* amorphous In-Zn oxide (In:Zn = 5:1), O atom (bonded to 3 In; 2.65 Å from the defect) at an O vacancy with one H 2.3 Å away (charge -1; as H on metal; the missing O was bonded to 1 In and 2 Zn; the metals nearest to the vacant site are Zn at 1.5 Å, Zn at 1.6 Å, In at 1.8 Å, In at 3.0 Å and In at 3.7 Å): HSE06 on r2SCAN geometries (remark: such values missed their lab check; a learned potential made the glass; it may ionize in a larger cell; metals trap two of the electrons, and in HSE06 such forms are almost never as stable as charge +1) ¹⁷O NMR quadrupolar coupling parameter C_Q 3.30 MHz